compound & theory & energy from the start [eV] \\
\hline
Si: silicon with 4 C added, structure e2f77c & PBEsol & 1.10 \\